Formula & System & Method & Remark & Result \\
\hline
corundum (Al$_{2}$O$_{3}$) & pair made of carbon replacing oxygen and gallium replacing aluminum, charge +1, spin 1/2, about C1 symmetry, nucleus: Ga with 5 O at 1.89 to 2.11 Å and 1 C at 2.01 Å, part of the defect, 2.01 Å from the atom with the most spin & HSE & this charge is never the stable one & ⁶⁹Ga quadrupole coupling constant -27.9 MHz; asymmetry parameter of the electric-field-gradient (EFG) tensor 0.84; net unpaired spin inside the atomic Voronoi polyhedron 0.029 electrons; s-orbital spin population in the atom's PAW sphere 0.008 electrons; integrated p spin density inside the atomic PAW sphere 0.016 electrons; d contribution to the site's PAW-sphere spin magnetisation 0.010 electrons \\
gas-phase silylation reaction Ta(CH$_{3}$O)$_{5}$ + Si$_{2}$H$_{6}$ → Ta(CH$_{3}$O)$_{4}$(SiH$_{3}$) + SiH$_{3}$OCH$_{3}$ & - & ωB97M-V//ωB97X-D3(BJ) & not checked against measurements & Δ$_{r}$H(298 K) 35.5 kJ mol⁻¹; molar Gibbs energy change on reaction at 100 °C and a pressure of 1 bar 30.0 kJ mol⁻¹; molar Gibbs energy change on reaction at 200 °C and a pressure of 1 bar 29.0 kJ mol⁻¹; molar Gibbs energy change on reaction at 300 °C and a pressure of 1 bar 28.1 kJ mol⁻¹; molar Gibbs energy change on reaction at 400 °C and a pressure of 1 bar 27.3 kJ mol⁻¹ \\